According to r2SCAN+rVV10, the reaction Si-OH + H2O → Si-OH + H2O of one molecule with one Si-OH bond in a-SiO2 with OH:Si = 1:6 (Si36O75H6 cell) (at one 1.62 Å bond picked as typical, with the attacked Si bonded to 4 O, and the leaving O to 1 H and 1 Si at an angle of 118° to the bond) (remark: the glass is a bond-switching model; an exchange, so it measures only a rearrangement of the glass) has a vibrational zero-point term in the reaction energy (starting from the free molecule and the gas-free glass, ending with the by-product as free gas) of 0.00 eV.

According to r2SCAN+rVV10, the reaction SbH3(g) → SbH2* + H* (dissociative adsorption) at neighbouring atoms of two dimers in one row (bare Si and bare Si) on Si(001)-(2×1) with all other surface sites capped by H (2.36 nm² cell) has a zero-point energy correction to the reaction energy from the separated reactants to the product of 0.08 eV.

According to r2SCAN+rVV10, the etch step *AgF + *F → AgF2(g) (the Ag is an adatom, and takes F from the terrace) on Ag(111) with 3.5×10¹⁴ cm⁻² F adsorbed on the terrace (1.15 nm² cell) (remark: the open-shell product is less sure) has a zero-point vibrational energy correction to the reaction energy, final state the separated products of 0.01 eV.

According to r2SCAN+rVV10, the reaction Hf-O + H2 → Hf-H + H-O of one molecule with one Hf-O bond in amorphous phase of HfO2 (at one 1.91 Å bond picked for a low product, with the attacked Hf bonded to 6 O, and the leaving O to 2 Hf at an angle of 140° to the bond) (remark: a learned potential made the glass; the attacked bond doesn't fully break) has a ZPE(products) − ZPE(free reactant molecule) − ZPE(empty glass) of 0.24 eV.

According to r2SCAN+rVV10, the reaction Si-N + CH3OH → Si-OCH3 + H-N of one molecule with one Si-N bond in a-SiN:H with 20 at.% H (Si44N62H26 model) (at one 1.79 Å bond picked for a low transition state and for a low product, with the attacked Si bonded to 1 H and 3 N, and the leaving N to 1 H and 2 Si at angles of 109° and 136° to the bond) (remark: the glass is a bond-switching model; the molecule falls apart with next to no barrier; includes a lasting rearrangement of the glass) has a ZPE(products) − ZPE(free reactant molecule) − ZPE(empty glass) of 0.11 eV.

At the r2SCAN+rVV10 level, the reaction P-O + H2O → P-OH + H-O of one molecule with one P-O bond in borophosphosilicate glass (Si28B6P4O75, B:P:Si = 3:2:14) (at one 1.56 Å bond picked as typical, with the attacked P bonded to 4 O, and the leaving O to 1 P and 1 Si at an angle of 151° to the bond) (remark: the glass is a bond-switching model) shows a ZPE(products) − ZPE(free reactant molecule) − ZPE(empty glass) of 0.10 eV.

At the r2SCAN+rVV10 level, the reaction BH3(g) → BH2* + H* (dissociative adsorption) at the two atoms of one dimer (bare Ge and bare Ge) on Ge(001)-(2×1) with all other surface sites capped by Cl (2.56 nm² cell) (remark: other bonds change too) shows a zero-point energy correction to the reaction energy from the separated reactants to the product of 0.07 eV.

At the r2SCAN+rVV10 level, the reaction SiH2(g) + H* → SiH3* (insertion in a surface bond) at a surface Si atom on Si(001)-(2×1):H with a single Ge atom directly beneath the reaction site (2.36 nm² cell) (remark: a structure isn't fully relaxed) shows a zero-point energy correction to the reaction energy from the separated reactants to the product of 0.15 eV.

At the r2SCAN+rVV10 level, the reaction Si-N + NH3 → Si-NH2 + H-N of one molecule with one Si-N bond in amorphous phase of Si3N4 (at one 1.74 Å bond picked as typical, with the attacked Si bonded to 4 N, and the leaving N to 3 Si at angles of 118° and 124° to the bond) (remark: a learned potential made the glass; other bonds change too; the attacked bond doesn't fully break) shows a ZPE(products) − ZPE(free reactant molecule) − ZPE(empty glass) of 0.17 eV.

At the r2SCAN+rVV10 level, the reaction Si-O + HF → Si-F + H-O of one molecule with one Si-O bond in amorphous phase of Al2SiO5 (at one 1.57 Å bond picked for a low transition state, with the attacked Si bonded to 4 O, and the leaving O to 1 Si and 1 Al at an angle of 121° to the bond) (remark: a learned potential made the glass; other bonds change too; the attacked bond doesn't fully break) shows a ZPE(products) − ZPE(free reactant molecule) − ZPE(empty glass) of 0.11 eV.

At the r2SCAN+rVV10 level, the reaction O-Hf(NEtMe)3* + HCOOH → O-Hf(NEtMe)2(O2CH)* + HNEtMe (co-reactant's ligand exchange; following O-H* + Hf(NEtMe)4 → O-Hf(NEtMe)3* + HNEtMe; the grafted Hf is bonded to one O and one OH of the surface) on α-cristobalite SiO2(101) with single silanols (one OH per surface Si) at 4.9 per nm² (1.63 nm² cell) (remark: other bonds change too) shows a zero-point energy correction to the reaction energy from the separated reactants to the separated products of 0.10 eV.

According to r2SCAN+rVV10, the etch step *AlCl + *Cl → AlCl2(g) (the Al is an adatom, and takes Cl from the terrace) on NiAl(110) bearing 6.5 Cl per nm² on the terrace (0.92 nm² cell) (remark: the open-shell product is less sure) has a zero-point vibrational energy correction to the reaction energy, final state the separated products of -0.04 eV.

According to r2SCAN+rVV10, the etch step *RuF + *F → RuF2(g) (the Ru is an adatom, and takes F from the terrace) on Ru(0001) with 4.0×10¹⁴ cm⁻² F adsorbed on the terrace (1.01 nm² cell) (remark: the open-shell product is less sure) has a zero-point vibrational energy correction to the reaction energy, final state the separated products of -0.03 eV.

At the r2SCAN+rVV10 level, the etch step *WBr3 + *Br → WBr4(g) (the W is an adatom, and takes Br from the terrace) on W(110) with 3.5×10¹⁴ cm⁻² Br adsorbed on the terrace (1.13 nm² cell) (remark: the initial surface has a lower form; the open-shell product is less sure) shows a zero-point vibrational energy correction to the reaction energy, final state the separated products of -0.03 eV.

According to r2SCAN+rVV10, the etch step *Ga + *OH + HI(g) → *Ga-I + H2O(g) (HI turning OH into H2O) on (0001) surface of GaN with three quarters of the topmost gallium atoms capped by OH and the remainder by H2O (1.05 nm² cell) (remark: the polar slab has an unscreened field; the surface is metastable, as it has a lower form) has a zero-point energy correction to the reaction energy, from separated reactants to separated products of 0.08 eV.

At the r2SCAN+rVV10 level, the reaction Cl* + H* → HCl(g) (recombinative desorption) at an atom of a step's edge and the lower terrace's nearest (Si-Cl and C-H) on otherwise H-terminated 4H-SiC(000-1) with bilayer steps (2.62 nm² cell) shows a change in zero-point energy on reaction to the separated products of -0.18 eV.

According to r2SCAN+rVV10, the etch step CCl4(g) → CCl (on 3 Mo) + 3 Cl (each on 3 Mo) (CCl4 breaking its C-Cl bond) on adsorbate-free Mo(110) (1.12 nm² cell) has a zero-point energy correction to the reaction energy, from separated reactants to product of -0.02 eV.

At the r2SCAN+rVV10 level, the ligand transfer F* + BCl3 → Cl* + BFCl2, which hands Cl to a top Al atom (originally bonded to 3 O and 3 F; already with 2 Cl in place of as many F) on fluorinated α-Al2O3(0001), with 15.3 F per nm² (1.37 nm² cell) (remark: a surface atom is also pulled from its site; the product has a lower form) shows a zero-point energy correction to the reaction energy, from separated reactants to separated products of -0.02 eV.